Calculated properties

monoclinic TiAlSi [Pm, no. 6] by AM05 (remark: doubtful: it includes the strain energy of another functional's geometry) → TiSi2–TiAl2 mixing energy (Cmcm endmembers as reference) -21.93 meV per atom